orthorhombic Ca$_2$MgS$_3$ (010) (#71), thickness t = 13.8 Å; r2SCAN+D3(BJ); electron affinity χ: 2.04 eV
orthorhombic ZrNi$_5$B$_2$ (010) (#71), thickness t = 15.2 Å; r2SCAN+rVV10 (remark: doubtful: it includes the strain energy of another functional's geometry); surface energy γ: 2.93 J/m2
triclinic BiSb$_2$GaTe$_6$ (#1), v$_\text{Sb}^{×}$ center (site 1 of 2), 30-atom supercell, referenced to the pure elements; rVV10; defect formation energy: 1.25 eV
hexagonal CaRh$_3$Sn$_2$ (#183), v$_\text{Rh}^{×}$ center, supercell size: 36 atoms; r2SCAN+SOC; DOS near E$_F$ (about ±0.4 eV): 0.474 states/eV per atom